Calculated properties

formula & symmetry & system & method & remark & result \\
\hline
Ca₅Pd₂ & C2/c, #15 & - & HSE06 & doubtful: it includes the strain energy of another functional's geometry & formation energy -0.5 eV per atom \\
ZnAl & P4/mmm, #123 & Cu_{Zn} center, 1 in 16 & r2SCAN+SOC & doubtful: it includes the strain energy of another functional's geometry & substitutional energy -0.3 eV \\
Y₈CN₃ & R3̄m, #166 & neutral V_{C} center, 48-atom cell & PBEsol & - & N(E) within ~0.4 eV of E_F 0.864 states/eV per atom \\
Pt₃Pd₂Zn₄ & P3̄m1, #164 & neutral V_{Pd} center, 36-atom cell, from the pure elements & r²SCAN & - & formation energy 1.1 eV \\
TbNi₂Ge₂ & I4/mmm, #139 & - & rev-vdW-DF2+U+SOC & - & N(E) within ~0.2 eV of E_F 0.663 states/eV per atom; maximum spin magnetic moment on a single atom 5.881 μB; largest absolute orbital contribution to an atom's magnetic moment 1.150 μB \\
Ca₂CoNiN₂ & Pmmm, #47 & Fe_{Co} center, 1 in 4 & SevenNet-l3i5 (machine-learned potential) & - & substitutional energy 0.2 eV \\
Mg₃Y₃Zn₂Al & - & (10-10) film, about 13 Å thick (on the ordered crystal's own axes) & HISS & - & theoretical VBM–CBM gap 0.0 eV \\
V₆FeIr & Pm3̄, #200 & Al_{Fe} center, 1 in 4 & r2SCAN-L & doubtful: it includes the strain energy of another functional's geometry & substitutional energy -0.3 eV \\
Nb2Co3Sn & - & (10-10) film, about 9 Å thick (on the ordered crystal's own axes), with Pt for the outermost Co & HSE03+SOC & - & theoretical VBM–CBM gap 0.0 eV \\
Pd₃Al & P4/mbm, #127 & Ga_{Al} center, 1 in 8 & PBEsol & - & N(E) within ~0.4 eV of E_F 0.639 states/eV per atom \\
ordered NbS₀.₅Se₁.₅ & P6̄m2, #187 & neutral V_{Se} center (site 1 of 3), 36-atom cell & HSE06+D3(BJ) & - & N(E) within ~0.4 eV of E_F 0.579 states/eV per atom \\
L12 MnNi3 & Pm-3m & In substituting for Mn, 1 in 8 & r²SCAN & - & substitutional energy 0.9 eV \\
HgSb₂ (110) surface & I4₁/amd, #141 & 6.2 Å film & HSE06 & - & vacuum work function 4.5 eV \\
BiSb2GaTe6 & Cm & sheet, 3 layers & HSE06+D3 & - & theoretical lowest direct band-gap energy E_dir 0.786 eV \\
Ta₅Ru & C2/m, #12 & - & LDA & - & N(E) within ~0.2 eV of E_F 0.694 states/eV per atom \\
WMo₁₁ & Immm, #71 & neutral V_{Mo} center (site 5 of 5), 24-atom cell & mBEEF & - & N(E) within ~0.4 eV of E_F 0.654 states/eV per atom \\